Relaxed structures from a DFT study of the Zr adatom on Si-terminated C49 ZrSi2(130)

They can include metastable forms and reference structures, such as a clean host or a free molecule. Learned potentials proposed many of the starting structures, and made any amorphous part.

A slab (Si78Zr37), relaxed in r2SCAN with the first 54 atoms held:
115
Lattice="10.9992 -9.2654 0 10.9992 9.2654 0 0 0 24" pbc="T T F"
Si 4.583 -1.419 6.5
Si 8.249 -1.419 6.5
Si 11.916 -1.419 6.5
Si 15.582 -1.419 6.5
Si 19.249 -1.419 6.5
Si 11.916 7.846 6.5
Zr 11.916 -7.868 6.702
Zr 4.583 1.397 6.702
Zr 8.249 1.397 6.702
Zr 11.916 1.397 6.702
Zr 15.582 1.397 6.702
Zr 19.249 1.397 6.702
Si 8.249 -4.888 6.783
Si 11.916 -4.888 6.783
Si 15.582 -4.888 6.783
Si 8.249 4.377 6.783
Si 11.916 4.377 6.783
Si 15.582 4.377 6.783
Si 10.083 -6.121 7.7
Si 13.749 -6.121 7.7
Si 6.416 3.145 7.7
Si 10.083 3.145 7.7
Si 13.749 3.145 7.7
Si 17.415 3.145 7.7
Zr 6.416 -3.14 7.781
Zr 10.083 -3.14 7.781
Zr 13.749 -3.14 7.781
Zr 17.415 -3.14 7.781
Zr 10.083 6.125 7.781
Zr 13.749 6.125 7.781
Si 2.75 -0.324 7.983
Si 6.416 -0.324 7.983
Si 10.083 -0.324 7.983
Si 13.749 -0.324 7.983
Si 17.415 -0.324 7.983
Si 21.082 -0.324 7.983
Si 11.916 -8.483 9.458
Si 4.583 0.782 9.458
Si 8.249 0.782 9.458
Si 11.916 0.782 9.458
Si 15.582 0.782 9.458
Si 19.249 0.782 9.458
Zr 8.249 -5.667 9.661
Zr 11.916 -5.667 9.661
Si 4.583 -2.686 9.742
Si 8.249 -2.686 9.742
Si 11.916 -2.686 9.742
Si 15.582 -2.686 9.742
Zr 4.583 3.599 9.661
Zr 8.249 3.599 9.661
Zr 11.916 3.599 9.661
Zr 15.582 3.599 9.661
Si 8.249 6.579 9.742
Si 11.916 6.579 9.742
Si 6.403 -3.905 10.65
Si 10.091 -3.917 10.697
Si 13.746 -3.906 10.657
Si 6.416 5.36 10.659
Si 10.082 5.367 10.653
Si 13.743 5.355 10.653
Zr 2.762 -0.953 10.795
Zr 6.42 -0.96 10.806
Zr 10.079 -0.951 10.78
Zr 13.751 -0.96 10.791
Zr 17.411 -0.96 10.793
Zr 10.087 8.323 10.796
Si 2.765 1.836 10.93
Si 6.427 1.832 10.948
Si 10.087 1.842 10.942
Si 13.744 1.839 10.926
Si 17.405 1.833 10.927
Si 10.08 -7.399 10.95
Si 8.203 -6.359 12.263
Si 11.943 -6.349 12.297
Si 4.611 2.917 12.312
Si 8.252 2.927 12.322
Si 11.929 2.961 12.321
Si 15.543 2.91 12.39
Zr 8.247 -3.469 12.603
Zr 15.572 -3.471 12.642
Zr 4.557 -3.432 12.599
Zr 8.259 5.817 12.631
Zr 11.906 5.821 12.627
Zr 11.912 -3.462 12.674
Si 8.269 -0.593 12.836
Si 11.91 -0.571 12.786
Si 19.256 -0.551 12.822
Si 0.924 -0.528 12.834
Si 4.597 -0.583 12.856
Si 15.582 -0.569 12.862
Zr 10.086 -7.943 13.608
Zr 13.696 1.245 13.59
Zr 2.795 1.275 13.615
Zr 6.433 1.259 13.629
Zr 10.098 1.267 13.619
Zr 17.436 1.262 13.642
Si 6.29 -5.257 13.704
Si 13.673 -5.245 13.781
Si 2.731 -1.622 13.845
Si 13.734 -1.624 13.837
Si 17.43 -1.625 13.841
Si 6.432 4.065 13.795
Si 10.1 4.053 13.794
Si 13.842 4.055 13.764
Si 6.429 -1.635 13.936
Si 10.108 -1.569 13.93
Si 10.092 7.691 13.854
Si 11.382 -5.644 14.546
Si 8.652 -5.831 14.57
Si 4.561 3.062 14.862
Si 8.26 3.051 14.914
Si 12.006 3.061 14.852
Si 9.946 -3.679 14.979
Zr 7.337 -3.662 15.51
Si 17.632 3.016 15.815

A slab (Si78Zr37), relaxed in r2SCAN with the first 54 atoms held:
115
Lattice="10.9992 -9.2654 0 10.9992 9.2654 0 0 0 24" pbc="T T F"
Si 4.583 -1.419 6.5
Si 8.249 -1.419 6.5
Si 11.916 -1.419 6.5
Si 15.582 -1.419 6.5
Si 19.249 -1.419 6.5
Si 11.916 7.846 6.5
Zr 11.916 -7.868 6.702
Zr 4.583 1.397 6.702
Zr 8.249 1.397 6.702
Zr 11.916 1.397 6.702
Zr 15.582 1.397 6.702
Zr 19.249 1.397 6.702
Si 8.249 -4.888 6.783
Si 11.916 -4.888 6.783
Si 15.582 -4.888 6.783
Si 8.249 4.377 6.783
Si 11.916 4.377 6.783
Si 15.582 4.377 6.783
Si 10.083 -6.121 7.7
Si 13.749 -6.121 7.7
Si 6.416 3.145 7.7
Si 10.083 3.145 7.7
Si 13.749 3.145 7.7
Si 17.415 3.145 7.7
Zr 6.416 -3.14 7.781
Zr 10.083 -3.14 7.781
Zr 13.749 -3.14 7.781
Zr 17.415 -3.14 7.781
Zr 10.083 6.125 7.781
Zr 13.749 6.125 7.781
Si 2.75 -0.324 7.983
Si 6.416 -0.324 7.983
Si 10.083 -0.324 7.983
Si 13.749 -0.324 7.983
Si 17.415 -0.324 7.983
Si 21.082 -0.324 7.983
Si 11.916 -8.483 9.458
Si 4.583 0.782 9.458
Si 8.249 0.782 9.458
Si 11.916 0.782 9.458
Si 15.582 0.782 9.458
Si 19.249 0.782 9.458
Zr 8.249 -5.667 9.661
Zr 11.916 -5.667 9.661
Si 4.583 -2.686 9.742
Si 8.249 -2.686 9.742
Si 11.916 -2.686 9.742
Si 15.582 -2.686 9.742
Zr 4.583 3.599 9.661
Zr 8.249 3.599 9.661
Zr 11.916 3.599 9.661
Zr 15.582 3.599 9.661
Si 8.249 6.579 9.742
Si 11.916 6.579 9.742
Si 10.092 -3.907 10.643
Si 6.408 -3.915 10.697
Si 13.752 -3.914 10.672
Si 6.411 5.366 10.663
Si 10.088 5.363 10.661
Si 13.75 5.36 10.661
Zr 2.751 -0.954 10.799
Zr 10.077 -0.964 10.799
Zr 13.737 -0.96 10.804
Zr 6.416 -0.948 10.769
Zr 17.407 -0.946 10.8
Zr 10.085 8.315 10.802
Si 10.09 -7.418 10.937
Si 2.749 1.848 10.944
Si 6.426 1.838 10.937
Si 10.076 1.827 10.945
Si 13.737 1.834 10.931
Si 17.41 1.859 10.949
Si 8.244 -6.378 12.249
Si 4.632 2.89 12.261
Si 8.254 2.922 12.321
Si 11.886 2.906 12.302
Si 15.561 2.912 12.307
Si 11.97 -6.339 12.39
Zr 8.281 -3.488 12.603
Zr 11.908 -3.413 12.608
Zr 8.251 5.823 12.621
Zr 4.581 -3.45 12.654
Zr 15.568 -3.492 12.686
Zr 11.934 5.79 12.665
Si 4.604 -0.579 12.801
Si 8.222 -0.598 12.813
Si 19.237 -0.571 12.831
Si 0.919 -0.553 12.86
Si 11.899 -0.586 12.866
Si 15.574 -0.547 12.852
Zr 10.036 -8.019 13.572
Zr 2.822 1.252 13.588
Zr 6.428 1.259 13.615
Zr 10.069 1.261 13.631
Zr 13.698 1.263 13.607
Zr 17.436 1.321 13.619
Si 10.253 -5.313 13.78
Si 2.765 -1.616 13.846
Si 13.89 4.016 13.816
Si 6.469 4.054 13.772
Si 10.058 4.057 13.786
Si 10.08 7.635 13.846
Si 6.41 -1.598 13.924
Si 10.054 -1.626 13.917
Si 13.75 -1.629 13.877
Si 17.402 -1.604 13.86
Si 13.473 -5.198 13.989
Si 16.21 3.688 14.51
Si 8.057 -5.912 14.619
Si 4.501 3.143 14.71
Si 11.959 3.089 14.826
Si 6.671 -3.697 14.981
Si 8.255 3.021 14.951
Si 11.837 -4.334 15.441
Zr 9.338 -3.643 15.516

A slab (Si78Zr37), relaxed in r2SCAN with the first 54 atoms held:
115
Lattice="10.9992 -9.2654 0 10.9992 9.2654 0 0 0 24" pbc="T T F"
Si 4.583 -1.419 6.5
Si 8.249 -1.419 6.5
Si 11.916 -1.419 6.5
Si 15.582 -1.419 6.5
Si 19.249 -1.419 6.5
Si 11.916 7.846 6.5
Zr 11.916 -7.868 6.702
Zr 4.583 1.397 6.702
Zr 8.249 1.397 6.702
Zr 11.916 1.397 6.702
Zr 15.582 1.397 6.702
Zr 19.249 1.397 6.702
Si 8.249 -4.888 6.783
Si 11.916 -4.888 6.783
Si 15.582 -4.888 6.783
Si 8.249 4.377 6.783
Si 11.916 4.377 6.783
Si 15.582 4.377 6.783
Si 10.083 -6.121 7.7
Si 13.749 -6.121 7.7
Si 6.416 3.145 7.7
Si 10.083 3.145 7.7
Si 13.749 3.145 7.7
Si 17.415 3.145 7.7
Zr 6.416 -3.14 7.781
Zr 10.083 -3.14 7.781
Zr 13.749 -3.14 7.781
Zr 17.415 -3.14 7.781
Zr 10.083 6.125 7.781
Zr 13.749 6.125 7.781
Si 2.75 -0.324 7.983
Si 6.416 -0.324 7.983
Si 10.083 -0.324 7.983
Si 13.749 -0.324 7.983
Si 17.415 -0.324 7.983
Si 21.082 -0.324 7.983
Si 11.916 -8.483 9.458
Si 4.583 0.782 9.458
Si 8.249 0.782 9.458
Si 11.916 0.782 9.458
Si 15.582 0.782 9.458
Si 19.249 0.782 9.458
Zr 8.249 -5.667 9.661
Zr 11.916 -5.667 9.661
Si 4.583 -2.686 9.742
Si 8.249 -2.686 9.742
Si 11.916 -2.686 9.742
Si 15.582 -2.686 9.742
Zr 4.583 3.599 9.661
Zr 8.249 3.599 9.661
Zr 11.916 3.599 9.661
Zr 15.582 3.599 9.661
Si 8.249 6.579 9.742
Si 11.916 6.579 9.742
Si 10.092 -3.899 10.641
Si 6.406 -3.92 10.694
Si 13.753 -3.908 10.666
Si 6.412 5.367 10.663
Si 10.085 5.362 10.664
Si 13.748 5.356 10.661
Zr 2.75 -0.959 10.796
Zr 6.419 -0.951 10.788
Zr 10.081 -0.966 10.81
Zr 13.732 -0.957 10.812
Zr 17.415 -0.941 10.808
Zr 10.087 8.31 10.796
Si 10.092 -7.439 10.915
Si 2.767 1.827 10.928
Si 10.072 1.828 10.948
Si 13.74 1.842 10.938
Si 17.392 1.857 10.941
Si 6.415 1.839 10.951
Si 8.245 -6.407 12.25
Si 12.001 -6.36 12.308
Si 4.603 2.917 12.303
Si 8.244 2.92 12.326
Si 11.877 2.907 12.293
Si 15.557 2.934 12.331
Zr 8.253 -3.462 12.594
Zr 4.561 -3.438 12.626
Zr 11.937 -3.449 12.627
Zr 8.242 5.834 12.628
Zr 15.575 -3.458 12.674
Zr 11.932 5.784 12.665
Si 0.916 -0.561 12.84
Si 4.587 -0.577 12.832
Si 15.581 -0.519 12.844
Si 19.257 -0.537 12.844
Si 8.247 -0.617 12.867
Si 11.884 -0.605 12.887
Si 10.083 -5.293 13.402
Zr 10.131 -7.965 13.628
Zr 2.751 1.278 13.634
Zr 6.418 1.259 13.628
Zr 10.066 1.259 13.637
Zr 13.686 1.269 13.602
Zr 17.439 1.346 13.625
Si 6.442 4.058 13.788
Si 10.037 4.066 13.788
Si 13.594 -5.22 13.853
Si 2.74 -1.619 13.854
Si 6.413 -1.609 13.92
Si 13.77 -1.608 13.871
Si 17.413 -1.569 13.866
Si 13.957 4.024 13.861
Si 10.082 7.652 13.852
Si 10.061 -1.683 13.998
Si 16.341 3.797 14.509
Si 7.954 -5.877 14.646
Si 4.534 3.099 14.813
Si 11.971 3.131 14.781
Si 8.245 3.02 14.955
Si 6.833 -3.646 15.135
Si 11.591 -5.77 15.208
Zr 9.548 -3.897 15.484

A slab (Si78Zr37), relaxed in r2SCAN with the first 54 atoms held:
115
Lattice="10.9992 -9.2654 0 10.9992 9.2654 0 0 0 24" pbc="T T F"
Si 4.583 -1.419 6.5
Si 8.249 -1.419 6.5
Si 11.916 -1.419 6.5
Si 15.582 -1.419 6.5
Si 19.249 -1.419 6.5
Si 11.916 7.846 6.5
Zr 11.916 -7.868 6.702
Zr 4.583 1.397 6.702
Zr 8.249 1.397 6.702
Zr 11.916 1.397 6.702
Zr 15.582 1.397 6.702
Zr 19.249 1.397 6.702
Si 8.249 -4.888 6.783
Si 11.916 -4.888 6.783
Si 15.582 -4.888 6.783
Si 8.249 4.377 6.783
Si 11.916 4.377 6.783
Si 15.582 4.377 6.783
Si 10.083 -6.121 7.7
Si 13.749 -6.121 7.7
Si 6.416 3.145 7.7
Si 10.083 3.145 7.7
Si 13.749 3.145 7.7
Si 17.415 3.145 7.7
Zr 6.416 -3.14 7.781
Zr 10.083 -3.14 7.781
Zr 13.749 -3.14 7.781
Zr 17.415 -3.14 7.781
Zr 10.083 6.125 7.781
Zr 13.749 6.125 7.781
Si 2.75 -0.324 7.983
Si 6.416 -0.324 7.983
Si 10.083 -0.324 7.983
Si 13.749 -0.324 7.983
Si 17.415 -0.324 7.983
Si 21.082 -0.324 7.983
Si 11.916 -8.483 9.458
Si 4.583 0.782 9.458
Si 8.249 0.782 9.458
Si 11.916 0.782 9.458
Si 15.582 0.782 9.458
Si 19.249 0.782 9.458
Zr 8.249 -5.667 9.661
Zr 11.916 -5.667 9.661
Si 4.583 -2.686 9.742
Si 8.249 -2.686 9.742
Si 11.916 -2.686 9.742
Si 15.582 -2.686 9.742
Zr 4.583 3.599 9.661
Zr 8.249 3.599 9.661
Zr 11.916 3.599 9.661
Zr 15.582 3.599 9.661
Si 8.249 6.579 9.742
Si 11.916 6.579 9.742
Si 10.077 -3.908 10.648
Si 13.744 -3.895 10.639
Si 6.414 -3.914 10.715
Si 6.431 5.36 10.681
Si 10.075 5.362 10.668
Si 13.747 5.359 10.65
Zr 2.753 -0.96 10.789
Zr 10.094 -0.964 10.812
Zr 13.741 -0.954 10.826
Zr 6.414 -0.945 10.789
Zr 17.413 -0.93 10.815
Zr 10.094 8.32 10.8
Si 10.07 -7.44 10.913
Si 2.76 1.822 10.903
Si 6.431 1.849 10.943
Si 13.735 1.836 10.939
Si 10.091 1.824 10.96
Si 17.416 1.871 10.972
Si 8.278 -6.362 12.268
Si 11.871 -6.354 12.28
Si 4.686 2.914 12.3
Si 8.293 2.89 12.259
Si 11.905 2.927 12.328
Si 15.547 2.907 12.276
Zr 4.546 -3.461 12.645
Zr 8.28 -3.468 12.648
Zr 11.882 -3.448 12.608
Zr 15.597 -3.39 12.577
Zr 11.914 5.825 12.617
Zr 8.244 5.801 12.692
Si 4.61 -0.581 12.849
Si 0.929 -0.518 12.843
Si 19.263 -0.494 12.834
Si 8.218 -0.593 12.865
Si 11.954 -0.609 12.924
Si 15.56 -0.546 12.908
Si 13.761 -5.275 13.244
Zr 13.707 1.277 13.631
Zr 17.411 1.356 13.644
Zr 10.159 -7.935 13.652
Zr 2.789 1.345 13.688
Zr 6.388 1.288 13.692
Zr 10.08 1.274 13.655
Si 10.138 -5.22 13.807
Si 2.748 -1.598 13.836
Si 13.746 4.035 13.791
Si 10.13 4.076 13.788
Si 10.082 7.677 13.839
Si 10.069 -1.627 13.859
Si 17.445 -1.561 13.868
Si 13.808 -1.74 14.008
Si 6.404 -1.629 13.977
Si 5.825 4.091 14.181
Si 7.894 -5.657 14.511
Si 15.991 3.626 14.518
Si 8.062 3.299 14.631
Si 12.128 -5.958 15.009
Si 6.439 -3.753 14.991
Si 11.921 3.009 14.95
Zr 14.316 -4.532 15.558
Si 4.698 2.511 15.583

A slab (Si78Zr37), relaxed in r2SCAN with the first 54 atoms held:
115
Lattice="10.9992 -9.2654 0 10.9992 9.2654 0 0 0 24" pbc="T T F"
Si 4.583 -1.419 6.5
Si 8.249 -1.419 6.5
Si 11.916 -1.419 6.5
Si 15.582 -1.419 6.5
Si 19.249 -1.419 6.5
Si 11.916 7.846 6.5
Zr 11.916 -7.868 6.702
Zr 4.583 1.397 6.702
Zr 8.249 1.397 6.702
Zr 11.916 1.397 6.702
Zr 15.582 1.397 6.702
Zr 19.249 1.397 6.702
Si 8.249 -4.888 6.783
Si 11.916 -4.888 6.783
Si 15.582 -4.888 6.783
Si 8.249 4.377 6.783
Si 11.916 4.377 6.783
Si 15.582 4.377 6.783
Si 10.083 -6.121 7.7
Si 13.749 -6.121 7.7
Si 6.416 3.145 7.7
Si 10.083 3.145 7.7
Si 13.749 3.145 7.7
Si 17.415 3.145 7.7
Zr 6.416 -3.14 7.781
Zr 10.083 -3.14 7.781
Zr 13.749 -3.14 7.781
Zr 17.415 -3.14 7.781
Zr 10.083 6.125 7.781
Zr 13.749 6.125 7.781
Si 2.75 -0.324 7.983
Si 6.416 -0.324 7.983
Si 10.083 -0.324 7.983
Si 13.749 -0.324 7.983
Si 17.415 -0.324 7.983
Si 21.082 -0.324 7.983
Si 11.916 -8.483 9.458
Si 4.583 0.782 9.458
Si 8.249 0.782 9.458
Si 11.916 0.782 9.458
Si 15.582 0.782 9.458
Si 19.249 0.782 9.458
Zr 8.249 -5.667 9.661
Zr 11.916 -5.667 9.661
Si 4.583 -2.686 9.742
Si 8.249 -2.686 9.742
Si 11.916 -2.686 9.742
Si 15.582 -2.686 9.742
Zr 4.583 3.599 9.661
Zr 8.249 3.599 9.661
Zr 11.916 3.599 9.661
Zr 15.582 3.599 9.661
Si 8.249 6.579 9.742
Si 11.916 6.579 9.742
Si 10.07 -3.899 10.635
Si 6.42 5.364 10.649
Si 6.407 -3.913 10.666
Si 13.763 -3.928 10.714
Si 10.085 5.362 10.651
Si 13.755 5.365 10.663
Zr 6.421 -0.957 10.8
Zr 10.079 -0.955 10.803
Zr 13.748 -0.965 10.788
Zr 2.752 -0.945 10.796
Zr 17.412 -0.949 10.805
Zr 10.082 8.312 10.795
Si 10.081 -7.424 10.925
Si 10.087 1.832 10.941
Si 13.74 1.829 10.941
Si 17.406 1.844 10.938
Si 2.744 1.862 10.949
Si 6.419 1.84 10.959
Si 4.587 2.902 12.237
Si 11.913 -6.341 12.295
Si 8.266 2.922 12.329
Si 11.915 2.916 12.323
Si 15.528 2.89 12.278
Si 8.179 -6.362 12.365
Zr 11.878 -3.473 12.594
Zr 15.644 -3.494 12.636
Zr 8.243 -3.415 12.604
Zr 8.259 5.815 12.633
Zr 11.922 5.823 12.625
Zr 4.594 -3.486 12.679
Si 8.237 -0.553 12.833
Si 11.945 -0.587 12.805
Si 0.93 -0.542 12.829
Si 4.583 -0.537 12.832
Si 15.548 -0.633 12.856
Si 19.245 -0.556 12.854
Zr 10.103 -7.995 13.629
Si 9.983 -5.283 13.597
Zr 13.744 1.241 13.623
Zr 17.346 1.239 13.592
Zr 2.746 1.349 13.634
Zr 6.414 1.294 13.645
Zr 10.103 1.254 13.628
Si 10.085 -1.603 13.846
Si 13.72 4.048 13.77
Si 6.48 4.052 13.782
Si 10.115 4.052 13.807
Si 10.095 7.651 13.834
Si 13.712 -1.755 13.861
Si 2.757 -1.584 13.855
Si 6.412 -1.605 13.861
Si 17.424 -1.629 13.86
Si 6.668 -5.213 13.968
Si 4.329 3.449 14.511
Si 12.245 -5.743 14.694
Si 15.668 3.117 14.748
Si 8.282 3.022 14.915
Si 11.933 3 14.937
Si 8.334 -4.442 15.47
Zr 10.756 -3.596 15.484
Si 10.075 -6.286 15.78

A slab (Si78Zr37), relaxed in r2SCAN with the first 54 atoms held:
115
Lattice="10.9992 -9.2654 0 10.9992 9.2654 0 0 0 24" pbc="T T F"
Si 4.583 -1.419 6.5
Si 8.249 -1.419 6.5
Si 11.916 -1.419 6.5
Si 15.582 -1.419 6.5
Si 19.249 -1.419 6.5
Si 11.916 7.846 6.5
Zr 11.916 -7.868 6.702
Zr 4.583 1.397 6.702
Zr 8.249 1.397 6.702
Zr 11.916 1.397 6.702
Zr 15.582 1.397 6.702
Zr 19.249 1.397 6.702
Si 8.249 -4.888 6.783
Si 11.916 -4.888 6.783
Si 15.582 -4.888 6.783
Si 8.249 4.377 6.783
Si 11.916 4.377 6.783
Si 15.582 4.377 6.783
Si 10.083 -6.121 7.7
Si 13.749 -6.121 7.7
Si 6.416 3.145 7.7
Si 10.083 3.145 7.7
Si 13.749 3.145 7.7
Si 17.415 3.145 7.7
Zr 6.416 -3.14 7.781
Zr 10.083 -3.14 7.781
Zr 13.749 -3.14 7.781
Zr 17.415 -3.14 7.781
Zr 10.083 6.125 7.781
Zr 13.749 6.125 7.781
Si 2.75 -0.324 7.983
Si 6.416 -0.324 7.983
Si 10.083 -0.324 7.983
Si 13.749 -0.324 7.983
Si 17.415 -0.324 7.983
Si 21.082 -0.324 7.983
Si 11.916 -8.483 9.458
Si 4.583 0.782 9.458
Si 8.249 0.782 9.458
Si 11.916 0.782 9.458
Si 15.582 0.782 9.458
Si 19.249 0.782 9.458
Zr 8.249 -5.667 9.661
Zr 11.916 -5.667 9.661
Si 4.583 -2.686 9.742
Si 8.249 -2.686 9.742
Si 11.916 -2.686 9.742
Si 15.582 -2.686 9.742
Zr 4.583 3.599 9.661
Zr 8.249 3.599 9.661
Zr 11.916 3.599 9.661
Zr 15.582 3.599 9.661
Si 8.249 6.579 9.742
Si 11.916 6.579 9.742
Si 10.073 -3.897 10.632
Si 6.406 -3.906 10.653
Si 13.764 -3.913 10.676
Si 6.412 5.363 10.665
Si 10.084 5.362 10.654
Si 13.748 5.363 10.661
Zr 6.43 -0.96 10.818
Zr 10.079 -0.958 10.823
Zr 13.746 -0.952 10.802
Zr 17.425 -0.952 10.801
Zr 2.749 -0.948 10.799
Zr 10.085 8.311 10.793
Si 10.089 -7.438 10.901
Si 17.393 1.825 10.918
Si 2.761 1.851 10.945
Si 6.432 1.829 10.953
Si 10.083 1.835 10.95
Si 13.751 1.836 10.952
Si 8.179 -6.357 12.293
Si 12.008 -6.348 12.302
Si 4.633 2.887 12.264
Si 8.271 2.918 12.328
Si 11.91 2.916 12.319
Si 15.571 2.913 12.313
Zr 4.576 -3.456 12.65
Zr 8.211 -3.446 12.604
Zr 11.919 -3.409 12.56
Zr 8.25 5.829 12.619
Zr 11.918 5.828 12.632
Zr 15.584 -3.483 12.678
Si 15.596 -0.562 12.823
Si 0.917 -0.533 12.816
Si 4.579 -0.547 12.836
Si 19.262 -0.53 12.847
Si 8.291 -0.625 12.934
Si 11.894 -0.602 12.888
Si 10.082 -5.271 13.254
Zr 6.438 1.276 13.649
Zr 10.091 1.255 13.645
Zr 13.747 1.262 13.635
Zr 17.439 1.302 13.644
Zr 10.11 -7.912 13.695
Zr 2.724 1.3 13.689
Si 6.496 -5.207 13.797
Si 6.46 4.062 13.76
Si 10.066 4.063 13.799
Si 13.741 4.058 13.761
Si 2.736 -1.59 13.856
Si 6.39 -1.615 13.879
Si 13.773 -1.626 13.855
Si 17.43 -1.607 13.85
Si 10.095 7.685 13.855
Si 10.137 -1.756 14.02
Si 13.14 -5.161 14.187
Si 4.389 3.315 14.634
Si 11.914 3.046 14.903
Si 15.608 3.085 14.862
Si 8.483 -5.924 15.033
Si 8.252 3.021 14.951
Si 12.042 -6.748 15.594
Zr 10.669 -4.519 15.57

A slab (Si78Zr37), relaxed in r2SCAN with the first 54 atoms held:
115
Lattice="10.9992 -9.2654 0 10.9992 9.2654 0 0 0 24" pbc="T T F"
Si 4.583 -1.419 6.5
Si 8.249 -1.419 6.5
Si 11.916 -1.419 6.5
Si 15.582 -1.419 6.5
Si 19.249 -1.419 6.5
Si 11.916 7.846 6.5
Zr 11.916 -7.868 6.702
Zr 4.583 1.397 6.702
Zr 8.249 1.397 6.702
Zr 11.916 1.397 6.702
Zr 15.582 1.397 6.702
Zr 19.249 1.397 6.702
Si 8.249 -4.888 6.783
Si 11.916 -4.888 6.783
Si 15.582 -4.888 6.783
Si 8.249 4.377 6.783
Si 11.916 4.377 6.783
Si 15.582 4.377 6.783
Si 10.083 -6.121 7.7
Si 13.749 -6.121 7.7
Si 6.416 3.145 7.7
Si 10.083 3.145 7.7
Si 13.749 3.145 7.7
Si 17.415 3.145 7.7
Zr 6.416 -3.14 7.781
Zr 10.083 -3.14 7.781
Zr 13.749 -3.14 7.781
Zr 17.415 -3.14 7.781
Zr 10.083 6.125 7.781
Zr 13.749 6.125 7.781
Si 2.75 -0.324 7.983
Si 6.416 -0.324 7.983
Si 10.083 -0.324 7.983
Si 13.749 -0.324 7.983
Si 17.415 -0.324 7.983
Si 21.082 -0.324 7.983
Si 11.916 -8.483 9.458
Si 4.583 0.782 9.458
Si 8.249 0.782 9.458
Si 11.916 0.782 9.458
Si 15.582 0.782 9.458
Si 19.249 0.782 9.458
Zr 8.249 -5.667 9.661
Zr 11.916 -5.667 9.661
Si 4.583 -2.686 9.742
Si 8.249 -2.686 9.742
Si 11.916 -2.686 9.742
Si 15.582 -2.686 9.742
Zr 4.583 3.599 9.661
Zr 8.249 3.599 9.661
Zr 11.916 3.599 9.661
Zr 15.582 3.599 9.661
Si 8.249 6.579 9.742
Si 11.916 6.579 9.742
Si 10.07 -3.905 10.65
Si 6.411 -3.91 10.653
Si 13.757 -3.917 10.697
Si 6.413 5.359 10.657
Si 10.082 5.361 10.659
Si 13.748 5.367 10.653
Zr 6.428 -0.953 10.796
Zr 10.086 -0.96 10.806
Zr 13.745 -0.951 10.78
Zr 17.417 -0.96 10.791
Zr 2.754 -0.943 10.796
Zr 10.078 8.305 10.793
Si 10.072 -7.433 10.927
Si 6.431 1.837 10.93
Si 10.094 1.832 10.949
Si 13.753 1.842 10.943
Si 17.411 1.839 10.926
Si 2.748 1.867 10.95
Si 11.869 -6.359 12.263
Si 4.61 2.916 12.297
Si 8.278 2.917 12.311
Si 11.918 2.927 12.322
Si 15.595 2.961 12.321
Si 8.211 -6.356 12.389
Zr 11.913 -3.469 12.603
Zr 4.573 -3.445 12.628
Zr 8.223 -3.432 12.598
Zr 8.239 5.794 12.642
Zr 11.925 5.817 12.631
Zr 15.578 -3.463 12.674
Si 0.924 -0.551 12.822
Si 11.935 -0.593 12.836
Si 15.576 -0.571 12.786
Si 4.59 -0.528 12.834
Si 8.263 -0.583 12.857
Si 19.248 -0.569 12.862
Zr 10.103 -8.003 13.642
Zr 17.362 1.245 13.59
Zr 2.753 1.322 13.608
Zr 6.461 1.275 13.616
Zr 10.1 1.259 13.629
Zr 13.765 1.266 13.62
Si 9.956 -5.258 13.704
Si 6.51 -5.21 13.764
Si 6.397 -1.622 13.845
Si 17.4 -1.624 13.838
Si 6.34 4.02 13.781
Si 10.098 4.065 13.795
Si 13.766 4.053 13.794
Si 10.097 7.64 13.841
Si 2.76 -1.574 13.854
Si 10.096 -1.635 13.937
Si 13.775 -1.569 13.93
Si 15.049 -5.644 14.546
Si 12.317 -5.833 14.571
Si 8.228 3.062 14.862
Si 11.926 3.05 14.915
Si 15.673 3.062 14.852
Si 13.612 -3.68 14.978
Zr 11.003 -3.664 15.51
Si 10.298 -6.25 15.816
